{"formula": "orthorhombic Na2Te2O7", "sg": "Imma", "xc": "r2SCANh, of the electrons alone, at long wavelengths", "optical birefringence": 0.057, "refractive index": 1.821}